First-principles data

| Compound | Space group | System | Theory | Result |
|---|---|---|---|---|
| monoclinic Ir2O2F3 | C2/c, monoclinic | (001) surface plane, slab thickness = 10.8 Å | r²SCAN | average distance from each atom to its closest neighbor 1.959 angstrom; film thickness measured between the outermost atomic centers 10.78 angstrom; shortest interatomic distance d_min 1.856 angstrom |
| NiRe2O8 | P-3m1 | sheet, 2 layers | r2SCAN+rVV10 | average distance from each atom to its closest neighbor 1.746 angstrom; thickness d from the bottommost to the topmost atom 12.88 angstrom; average spacing between adjacent layers 6.042 angstrom |